First-principles data

HSE06 run on InAl3P2As2 (R3m) finished: calculated minimum direct band gap = 2.487 eV
HSEsol run on In3GaSb4 (P-4m2) finished: calculated minimum direct band gap = 0.383 eV, reciprocal of the direction-averaged inverse hole effective mass = 0.057 m0, VRH shear modulus G = 26.74 GPa, VRH-averaged elastic modulus E = 68.18 GPa, elastic tensor component C11 = 90.70 GPa, elastic tensor component C12 = 21.80 GPa
CAM-B3LYP run on stannite Ag2ZnSnS4, +1% equibiaxial strain in (001) finished: calculated minimum direct band gap = 4.043 eV, strain energy per atom = 0.979 meV/atom, average in-plane stress (tensile positive) = 0.662 GPa
optB88-vdW run on Cd4Hg2Se2TeS3 (C2), external pressure of 6 GPa finished: calculated minimum direct band gap = 0.320 eV
TPSS run on Ga5As4Sb (I-4m2) finished: calculated minimum direct band gap = 0.269 eV
r²SCAN run on NaCa2CsCl6 (R3), on the lattice of NaSr2CsCl6 finished: calculated minimum direct band gap = 5.688 eV
HSE06 run on AgAlSiSe4 (I-4), +1% uniaxial strain along [001] finished: calculated minimum direct band gap = 3.234 eV
HSE06 run on KNaO6At2 (R3) finished: calculated minimum direct band gap = 2.538 eV